First-principles data

InGaZnO₄ in the amorphous state, O atom (bonded to 1 In, 1 Ga and 2 Zn; 3.44 Å from the defect) at an O vacancy (charge +2; the missing O was bonded to 2 In, 1 Ga and 1 Zn; nearest metals Zn at 2.5 Å, In at 2.5 Å, Ga at 2.7 Å, In at 2.8 Å and Zn at 3.1 Å) by HSE06 on r2SCAN geometries (remark: such values missed their lab check; a learned potential made the glass; the sign means little, as η is near 1) → C_Q(¹⁷O) 3.30 MHz